First-principles data

Formula; Space group; System; Theory; Average bond length from Ta to its 8 closest atoms [Å]
TaTiNb4Mo6; Cmmm; 2 + 2 superlattice; r²SCAN; 2.785